[PBEsol on r²SCAN+rVV10 geometries] F substituting for O at the 180° domain wall on (100) in tetragonal PbTiO3, with a and b clamped to SrTiO3, charge +1, defect at (0.5, 0.5, 0) of the non-polar parent's cell, one defect per 65 Å² of wall, wall moving held flat (remark: not checked against measurements): barrier for the same area of wall without the defect = 0.317 eV
[LDA on r²SCAN+rVV10 geometries] La on the Hf sublattice paired with a missing O atom at the 180° ferroelectric domain wall on (010) in polar orthorhombic (Pca2₁) Hf0.5Zr0.5O2, with the tetragonal pattern kept and the polar layers in register, cations ordered in planes that alternate along c, charge +1, defect at (0, 0, 0) and (0.25, -0.25, -0.25) of the non-polar parent's cell, 3-fold O site, one defect per 53 Å² of wall, wall moving with oxygen staying in its cation tetrahedron (remark: not checked against measurements): barrier for the same area of wall without the defect = 0.080 eV
[r²SCAN on r²SCAN+rVV10 geometries] N in place of O at the 180° domain wall on (010) in polar orthorhombic (Pca21) HfO2, with the tetragonal pattern reversed and the polar layers in register, which is locally Pbca, at +1% biaxial strain across the polar axis, charge -1, defect at (0.25, 0.25, 0.25) of the non-polar parent's cell, 4-fold O site, one defect per 53 Å² of wall, wall moving with oxygen crossing the cation plane (remark: not checked against measurements): barrier for the same area of wall without the defect = 0.898 eV
[LDA on r²SCAN+rVV10 geometries] Gd_Hf at the 180° domain wall on (100) in polar orthorhombic Hf0.5Zr0.5O2 (space group Pca2_1), with the tetragonal pattern reversed and the polar layers in register, cations ordered in planes that alternate along c, charge -1, defect at (0, 0, 0) of the non-polar parent's cell, one defect per 51 Å² of wall, wall moving with oxygen crossing the cation plane (remark: not checked against measurements): barrier for the same area of wall without the defect = 0.138 eV
[LDA on r²SCAN+rVV10 geometries] O vacancy at the 180° domain wall on (10-10) in wurtzite ZnO, the zigzag inversion boundary IDB*, charge +2, one defect per 201 Å² of wall, wall moving held flat (remark: not checked against measurements): barrier for the same area of wall without the defect = 3.099 eV
[r²SCAN on r²SCAN+rVV10 geometries] Y in place of Hf paired with a vacancy of O at the head-to-tail 90° domain wall on (011) in polar orthorhombic (Pca21) Hf0.5Zr0.5O2, a twin that exchanges b and c, by the operation (a,c,b), cations ordered in planes that alternate along a, charge +1, defect at (0, 0, 0) and (0.25, -0.25, -0.25) of the non-polar parent's cell, 3-fold O site, one defect per 75 Å² of wall, wall moving with oxygen staying in its cation tetrahedron (remark: not checked against measurements): barrier for the same area of wall without the defect = 0.054 eV
[r²SCAN+rVV10] C in place of N at the 180° domain wall on (10-10) in wurtzite AlN, the zigzag inversion boundary IDB*, at +4% biaxial strain across the polar axis, charge -1, one defect per 94 Å² of wall, wall moving held flat (remark: not checked against measurements): barrier for the same area of wall without the defect = 2.007 eV
[LDA on r²SCAN+rVV10 geometries] La_Hf at the 180° domain wall on (010) in polar orthorhombic HfO2 (space group Pca2_1), with the tetragonal pattern reversed and the polar layers in register, which is locally Pbca, charge -1, defect at (0, 0, 0) of the non-polar parent's cell, one defect per 53 Å² of wall, wall moving with oxygen staying in its cation tetrahedron (remark: not checked against measurements): barrier for the same area of wall without the defect = 1.975 eV